Computed values

Tl₂LaNpSe₄ in #10
functional: r2SCAN+rVV10 shifted to the HSE06 gap
static refractive index n(0): 2.70
high-frequency relative permittivity: 7.27
refractive index n (λ = 589 nm): 3.07
double refraction at long wavelengths: 0.121
refractive-index anisotropy at 589 nm: 0.559
direct absorption edge (α = 1 μm⁻¹): 2.01 eV

ZnTiWO6 in P-31c
functional: r²SCAN
ΔHf: -2.45 eV atom⁻¹